Sc$_{6}$TaO$_{12}$ (space group R$\bar{3}$) was studied in PBEsol (remark: without LO-TO splitting), where its top zone-centre optical mode equals 768 1/cm.
Sc$_{3}$IrO (space group R$\bar{3}$c) was studied in r²SCAN, where its lattice parameter along the a axis equals 6.118 Å, its unit-cell edge length c equals 14.89 Å, its crystallographic density D$_{x}$ equals 7.083 g/cm³, its mean nearest-neighbor separation equals 2.285 Å and its shortest nearest-neighbor distance equals 2.211 Å.
Within r²SCAN+D4+SOC, MgLaZn$_{2}$In (space group I$\bar{4}$m2) is found to have a calculated energy gap of 0.00 eV.
The (10$\bar{1}$1) facet of Au$_{3}$In$_{3}$Sn (space group R$\bar{3}$) (13.1 Å thick film) was studied in r²SCAN, where its mean nearest-neighbor separation equals 2.766 Å, its film thickness (nucleus to nucleus) equals 11.81 Å and its shortest nearest-neighbor distance equals 2.730 Å.
Sr$_{3}$Al$_{2}$Si$_{2}$ (space group Immm) was studied in HSEsol, where its DOS within ~0.2 eV of E$_{F}$ equals 0.236 states/eV per atom.
Within LDA, a free-standing 2D crystal of ordered MoSe$_{0.5}$S$_{1.5}$ (space group Pm) (2-layer slab) (remark: doubtful) is found to have an E$_{vac}$ − E$_{VBM}$ of 5.97 eV.
Ta$_{3}$V$_{3}$RhNi (space group R3) was studied in HSE12, where its V/N equals 14.7 Å3/atom.
Within BLYP+U+SOC, DyCuSn (space group P6$_{3}$mc) is found to have a magnetic moment per atom of 1.65 μ_B/atom.
1T-platinum diselenide was studied in r²SCAN+D3(BJ) (remark: doubtful), where its DOS within ~0.4 eV of E$_{F}$ equals 0.228 states/eV per atom.
The (110) facet of RbAlS$_{2}$ (space group Ama2) (7.8 Å thick film) was studied in HSE06, where its electron affinity equals 2.43 eV.
Within PBEsol+DMFT, TiTaO$_{4}$ (space group P2$_{1}$/c) is found to have a calculated energy gap of 0.61 eV.
Within r²SCAN, Mg$_{2}$LaInSi (space group I4mm) is found to have a DOS within ~0.4 eV of E$_{F}$ of 0.460 states/eV per atom.
A (100) film of Na4InBr5 (about 14 Å thick ({310} on the underlying cubic axes), with Ag for the outermost Na) was studied in r²SCAN, where its E$_{vac}$ − E$_{VBM}$ equals 4.69 eV.
CaCoNiSi$_{2}$ (space group I$\bar{4}$m2) was studied in PET-OMat-S (machine-learned potential), where its shear modulus (VRH average) equals 58.82 GPa, its VRH Young's modulus equals 148.5 GPa, its C$_{11}$ equals 174.1 GPa, its C$_{12}$ equals 45.07 GPa, its C$_{13}$ equals 82.57 GPa and its C$_{33}$ equals 177.4 GPa.
Within PBEsol, BaMg$_{2}$S$_{3}$ (space group Immm) is found to have a V/N of 22.5 Å3/atom.
TaIrZn$_{2}$ (space group I$\bar{4}$m2) was studied in HSEsol, where its calculated lowest direct bandgap equals 1.221 eV.
The neutral point defect $\mathrm{Ca_{Ni}}$ in CaPdNi$_{3}$B (space group P6/mmm) (cell size N$_{atoms}$ = 36) was studied in PBEsol, where its DOS within ~0.4 eV of E$_{F}$ equals 0.454 states/eV per atom.
The point defect $\mathrm{C_{As}}$ (next to 4 In) in In$_{3}$GaPAs$_{3}$ (space group P1) (1 in every 12 substituted) was studied in PET-MAD-S 1.6+D3(BJ) (machine-learned potential), where its substitutional energy equals 2.72 eV.
Within r²SCAN, PbHf$_{2}$ZrO$_{7}$ (space group P2$_{1}$/m) (remark: doubtful: two programs disagree under PBEsol) is found to have a unit-cell edge length c of 11.52 Å.
The point defect $\mathrm{Zn_{Zr}}$ in zircon (ZrSiO$_{4}$) (1 in every 6 substituted) was studied in PBEsol (remark: doubtful: the moment doesn't fit the electron count, so bands are partly filled on this k-mesh), where its total magnetization of the cell equals 1.69 μB and its maximum spin magnetic moment on a single atom equals 0.144 μB.
The point defect $\mathrm{Sb_{W}}$ (site 4 of 4) in ordered WS$_{0.5}$Se$_{1.5}$ (space group P3m1) (1 in every 12 substituted) was studied in optB88-vdW (remark: doubtful: it includes the strain energy of another functional's geometry), where its substitutional energy equals 4.77 eV.
Within r²SCAN+D3(BJ), a free-standing 2D crystal of ZrS$_{2}$I$_{2}$ (space group P$\bar{1}$) (1 layer thick) is found to have a formation energy per atom of -1.25 eV/atom.
The neutral point defect $\mathrm{v_{Te}}$ (site 5 of 5) in Ge$_{3}$Sb$_{2}$SeTe$_{5}$ (space group Cm) (cell size N$_{atoms}$ = 33) was studied in r²SCAN-L, where its DOS within ~0.4 eV of E$_{F}$ equals 0.406 states/eV per atom.
Within PBEsol, Hf$_{3}$MnN (space group Cmcm) is found to have a V/N of 15.2 Å3/atom.